## bilayer of α-In2Se3-type In2S3 (fourfold side down) midway between AbBcA BcCaB and AbBcA CaAbC stacking, sites lettered from the bottom, anions in capitals
rev-vdW-DF2 results
remark: not checked against measurements; rough, as the gap is nearly or fully closed; a layer's own planes slip at some shifts, so it may keep its form only by symmetry; sensitive to the choice of valence shells
energy relative to AbBcA BcCaB stacking: 23.48 meV per unit cell
interlayer spacing between the facing atomic planes: 3.055 Å

## bilayer of α-In2Se3 (fourfold side down) midway between AbBcA BcCaB and AbBcA CaAbC stacking, sites lettered from the bottom, anions in capitals
r2SCAN+rVV10 results
remark: not checked against measurements; rough, as the gap is nearly or fully closed; a layer's own planes slip at some shifts, so it may keep its form only by symmetry
energy relative to AbBcA BcCaB stacking: 21.91 meV per unit cell
interlayer spacing between the facing atomic planes: 3.244 Å
electrostatic potential step (vacuum above minus below): -2494.0 mV